crystal & symmetry & method & result \\
\hline
TaSbO5 & Cc & r²SCAN+rVV10 & mass density 7.82 g cm⁻³; E_hull (compound itself excluded from the hull) -18 meV/atom; cohesive energy 5.96 eV atom⁻¹ \\
FeVSbO6 & P42nm, #102 & a learned potential, harmonic, on a structure that the potential relaxed and DFT didn't & MLIP-predicted lowest ω_opt(Γ) (< 0 if imaginary) 109 cm⁻¹; highest Γ-point phonon frequency without LO-TO splitting (machine-learning potential) 814 cm⁻¹; minimum phonon frequency over cell-doubling q-points with a machine-learned interatomic potential (negative values denote imaginary frequencies) 70 cm⁻¹; wavenumber of the largest imaginary mode from a machine-learned force field (written as negative, 0 if absent) 0 cm⁻¹; highest phonon wavenumber calculated with a machine-learning force field 815 cm⁻¹; mean phonon frequency ⟨ω⟩ (MLIP) 405 cm⁻¹ \\